First-principles data

DFT (r2SCAN) predicts that chalcopyrite zinc silicon arsenide (+1.2% uniaxial deformation along [001]) has a volume of 21.6 Å³/atom.
DFT (r2SCAN) gives MnAuF6 in R-3 a net moment of 0.50 μB/atom.
GAM gives ZrCuSiP in P4/nmm a volume of 14.1 Å³/atom.
rev-vdW-DF2 predicts that POFCl2 in P21/c has a volume of 21.0 Å³/atom.
vdW-DF-cx gives Al2TaC2 in C2/m (Immm-ordered) a computed band gap of 0.00 eV.
DFT (LDA) gives MnCoZn2 in I4/mmm (at a pressure of 9 GPa) a density of states within about 0.2 eV of the Fermi level of 0.571 states/eV per atom, a mean Fermi velocity of 4.366 10⁵ m/s, a spin polarisation near the Fermi level of -35.56 %, a largest spin moment on one atom of 2.787 μB, a magnetocrystalline anisotropy (positive for an easy axis) of 0.103 meV/atom and a magnetocrystalline anisotropy per volume (positive for an easy axis) of 1.490 MJ/m³.
HLE17 gives antimony trifluoride in Ama2 a computed smallest direct gap of 5.672 eV.
DFT (LDA) predicts that YMnPtP2 in I-4m2 has a density of states within about 0.2 eV of the Fermi level of 0.511 states/eV per atom.
DFT-PBEsol predicts that Sc3Ni2Cd in P4/mmm has a bulk modulus of 97 GPa.
DFT-PBEsol predicts that TiFe4Zn in F-43m (+0.8% (110) biaxial strain) (remark: doubtful) has a volume of 12.0 Å³/atom.
DFT-PBEsol gives MoCrW in P-4m2 a density of states within about 0.4 eV of the Fermi level of 1.226 states/eV per atom.
PBEsol+DMFT predicts that HgMoIr2 in P4/mmm has a largest lasting moment of a d shell in the paramagnet of 0.084 μB, a largest instantaneous moment of a d shell of 1.751 μB and a mass enhancement of the quasiparticles of 1.040.